DFT results

[PET-MAD-S 1.6 (machine-learned potential)] rhombohedral perovskite BiAlO₃, (112̄0) in-plane biaxial strain of +0.5%: cell volume per atom = 11.2 Å3/atom